Calculated properties

Crystal & Space group & Method & Result \\
\hline
UPtGa$_{5}$ & P4/mmm, tetragonal & r2SCAN meta-GGA & mean Bader basin volume (U) 20.5 Å³; mean Bader basin volume (Pt) 22.9 Å³; mean Bader basin volume (Ga) 17.1 Å³ \\
Ca4AlGe3 & Pmm2 & r2SCAN meta-GGA & mean Bader basin volume (Ca) 15.6 Å³; mean Bader basin volume (Al) 31.1 Å³; mean Bader basin volume (Ge) 36.9 Å³ \\
Li$_{4}$Ba$_{3}$Bi$_{4}$ & Immm, orthorhombic & r2SCAN+rVV10 & mean Bader basin volume (Li) 4.4 Å³; mean Bader basin volume (Ba) 29.9 Å³; mean Bader basin volume (Bi) 56.0 Å³ \\
VFe$_{6}$Sn & P4/mmm, tetragonal & r2SCAN meta-GGA & mean Bader basin volume (V) 10.4 Å³; mean Bader basin volume (Fe) 12.6 Å³; mean Bader basin volume (Sn) 17.4 Å³ \\